Task: estimate the PBEsol result for structurally amorphous Ta60Ti15N25 (prepared by the melt-quenching technique) (remark: a learned potential made the glass).
Answer: typical distance from Ti to the nearest Ti 2.87 Å, typical distance from Ti to the nearest N 2.03 Å, typical distance from Ti to the nearest Ta 2.73 Å, typical distance from N to the nearest N 2.91 Å, typical distance from N to the nearest Ta 2.08 Å and typical distance from Ta to the nearest Ta 2.75 Å